Calculated properties

crystal, case, functional, remark, result
gaseous BCl(PH3), name: chloro(phosphine)boron, ωB97M-V//ωB97X-D3(BJ), a ground state's spin is unsure; the neutral has a lower form, E(cation//cation) − E(cation//neutral) -2.10 eV
gaseous EtC≡CEt, name: 3-hexyne, ωB97M-V//ωB97X-D3(BJ), -, E(cation//cation) − E(cation//neutral) -0.17 eV
gaseous MoO2(OMe), name: methoxodioxomolybdenum, ωB97M-V//ωB97X-D3(BJ), -, E(cation//cation) − E(cation//neutral) -0.34 eV; energy change of the anion on relaxation from the neutral geometry -0.21 eV
gaseous AlMeF2, name: difluoro(methyl)aluminium, ωB97M-V//ωB97X-D3(BJ), -, E(cation//cation) − E(cation//neutral) -1.14 eV
gaseous Al(OAc)3, name: tris(acetato)aluminium, ωB97M-V//ωB97X-D3(BJ), -, "E(cation, rearranged minimum) − E(cation, neutral geometry) -1.43 eV"
gaseous Mo(SiH3)F5, name: pentafluoro(silyl)molybdenum, ωB97M-V//ωB97X-D3(BJ), -, "E(cation, rearranged minimum) − E(cation, neutral geometry) -4.04 eV; energy change of the anion on relaxation from the neutral geometry -0.72 eV"
gaseous GaH2Ph, name: dihydrido(phenyl)gallium, ωB97M-V//ωB97X-D3(BJ), -, E(cation//cation) − E(cation//neutral) -0.26 eV; energy change of the anion on relaxation from the neutral geometry -0.10 eV
gaseous SF3Br, name: bromotrifluorosulfur, ωB97M-V//ωB97X-D3(BJ), -, E(cation//cation) − E(cation//neutral) -2.06 eV; energy change of the anion on relaxation from the neutral geometry -1.45 eV
gaseous Mo(PMe3), name: (trimethylphosphine)molybdenum, ωB97M-V//ωB97X-D3(BJ), a ground state's spin is unsure, E(cation//cation) − E(cation//neutral) -0.09 eV; energy change of the anion on relaxation from the neutral geometry 0.00 eV
gaseous LaI2(OH), name: hydroxodiiodolanthanum, ωB97M-V//ωB97X-D3(BJ), -, "E(cation, rearranged minimum) − E(cation, neutral geometry) -1.15 eV; energy change of the anion on relaxation from the neutral geometry -0.13 eV"
gaseous Zr(NMe2)2(OH), name: bis(dimethylamido)(hydroxo)zirconium, ωB97M-V//ωB97X-D3(BJ), -, E(cation//cation) − E(cation//neutral) -0.17 eV; energy change of the anion on relaxation from the neutral geometry -0.08 eV
gaseous SiH2Et, name: ethyldihydridosilicon, ωB97M-V//ωB97X-D3(BJ), -, E(cation//cation) − E(cation//neutral) -1.02 eV; energy change of the anion on relaxation from the neutral geometry -0.50 eV